At the r²SCAN+U+rVV10 level, triclinic lithium manganese chloride (LiMnCl4) in P-1, #2 shows an atomic volume of 21.3 Å^3/atom. According to r2SCAN, monoclinic intermetallic LaMg9Ga3 in C2/m, #12 has an atomic volume of 21.6 Å^3/atom. According to r²SCAN+rVV10, monoclinic rubidium actinium plutonium telluride (Rb3AcPu2Te6) in C2/m, #12 has an atomic volume of 40.1 Å^3/atom. According to r2SCAN, tetragonal intermetallic Sr19Ca in P4/mmm, #123 has an atomic volume of 56.4 Å^3/atom. According to r2SCAN, trigonal I1 Ni1 O6 Rh1 in P-31c, #163 has an atomic volume of 10.9 Å^3/atom. According to r²SCAN+U, monoclinic sodium magnesium iron oxide (Na3Mg2FeO6) in C2/m, #12 has an atomic volume of 10.3 Å^3/atom. According to r2SCAN, hexagonal intermetallic DyMgAg in P-62m, #189 has an atomic volume of 23.2 Å^3/atom. At the r2SCAN level, rhombohedral zirconium monoboride in R-3m, #166 shows an atomic volume of 13.9 Å^3/atom. At the r2SCAN level, tetragonal intermetallic MgIr2Al2 in P4/mbm, #127 shows an atomic volume of 15.1 Å^3/atom. At the r2SCAN level, Ca3Rh2Ga4 in C2/m shows an atomic volume of 21.0 Å^3/atom. At the r2SCAN level, orthorhombic intermetallic SrPdCd2 in Cmcm, #63 shows an atomic volume of 24.1 Å^3/atom. At the r²SCAN+rVV10 level, MgIBr in C2/m shows an atomic volume of 30.6 Å^3/atom.